DFT results

Calculations on La substituting for Ce in ceria (CeO2) [Fm-3m] (1 in 8) with HSE03 (remark: doubtful) yield a total spin moment ms of the cell of 0.250 μB and a maximum spin magnetic moment on a single atom of 0.019 μB. Calculations on Si substituting for Al (site 3 of 3) in GaAl3O6 [R3] (16.7% Si) with DFT-r2SCAN (remark: doubtful) yield a total spin moment ms of the cell of 0.951 μB and a maximum spin magnetic moment on a single atom of 0.414 μB.